Computed values

WC-type molybdenum mononitride by PBE => average DOS within approximately ±0.2 eV of the Fermi level 0.559 states/eV per atom, average band velocity magnitude at EF 6.131 10⁵ m/s
HfCoNi2Si4 (Pm) by PBE => average DOS within approximately ±0.2 eV of the Fermi level 0.518 states/eV per atom
δ′-dititanium nitride by PBE => average DOS within approximately ±0.2 eV of the Fermi level 0.419 states/eV per atom
C15 CaAl2 (Fd-3m) by PBEsol => average DOS within approximately ±0.2 eV of the Fermi level 0.455 states/eV per atom, intraband plasma frequency ωp (isotropic average) 5.883 eV, direction-averaged ρλ 11.36 10⁻¹⁶ Ω m²
TiNbCAl (R3m) by LDA => average DOS within approximately ±0.2 eV of the Fermi level 0.299 states/eV per atom, average band velocity magnitude at EF 3.242 10⁵ m/s
B2 nickel monoaluminide by PBEsol => average DOS within approximately ±0.2 eV of the Fermi level 0.413 states/eV per atom, average band velocity magnitude at EF 7.360 10⁵ m/s
HfZrTiN3 (P3m1), under biaxial strain of +2.25% in the (0001) plane, other dimensions fixed by AM05 => average DOS within approximately ±0.2 eV of the Fermi level 0.357 states/eV per atom
TaNb3N4 (R-3m), at 4.5 GPa by PBEsol => average DOS within approximately ±0.2 eV of the Fermi level 0.432 states/eV per atom
HfTiSi4 (Amm2), uniaxial [100] strain of +2.4%, laterally clamped by LDA => average DOS within approximately ±0.2 eV of the Fermi level 0.246 states/eV per atom
Li2CdPb (Fm-3m) by PBEsol => average DOS within approximately ±0.2 eV of the Fermi level 0.323 states/eV per atom, average band velocity magnitude at EF 10.55 10⁵ m/s
ScTaC2 (R-3m), biaxially strained by +1.6% in the (0001) plane by PBE => average DOS within approximately ±0.2 eV of the Fermi level 0.151 states/eV per atom, average band velocity magnitude at EF 5.894 10⁵ m/s, total energy per atom referenced to zero strain 8.966 meV per atom, mean biaxial stress (tension positive) 7.918 GPa
TiTaVSi6 (P2), biaxially strained by -3% in the (001) plane by r2SCAN => average DOS within approximately ±0.2 eV of the Fermi level 0.249 states/eV per atom, total energy per atom referenced to zero strain 38.12 meV per atom, mean biaxial stress (tension positive) -15.56 GPa